Calculated properties

- trigonal VFe₄Co (P3m1, #156), (123̄2) surface: r2SCAN specific surface energy 2.74 J m⁻²
- LuSbO4 (P21/c): HSE06 net spin moment 0.00 μB/atom
- CaTi2SnO6 (Pmn21): r2SCAN V/N 11.9 Å3/atom
- monoclinic Sr₂AlH₇ (C2/c, #15): r2SCAN r2SCAN-BTE phonon thermal conductivity at 300 K, maximised over all directions 3.85 W m-1 K-1
- HgCd2 (I4/mmm): PBEsol V/N 21.7 Å3/atom
- tetragonal Ca₂ZrF₈ (I4̄2m, #121): r2SCAN modulus of rigidity 31 GPa, elastic modulus 83 GPa
- cubic Sc₃TaRu₄ (Im3̄m, #229): r2SCAN V/N 16.0 Å3/atom
- tetragonal YZr₄N₄ (I4/m, #87): r2SCAN spread of the SC gap Δ(k) over the FS (r2SCAN, incl. any SOC correction) 96 %, intrinsic London penetration depth from r²SCAN, with any correction for spin-orbit coupling 60 nm, r2SCAN superconducting coherence length in the clean limit, including any spin-orbit correction 119 nm, λ⟨ω²⟩ (r2SCAN, with any SOC correction) 929 meV², α²F-weighted log-average phonon energy from r2SCAN, including any correction for SOC 32.8 meV